First-principles data

crystal  space group  case  functional  total energy per atom referenced to zero strain [meV atom⁻¹]  σ (uniaxial, tension positive) [GPa]
CoPt3Si8  No. 65  uniaxial [001] strain of +3%  MACE-MPA-0 (machine-learned potential)  3.935  2.760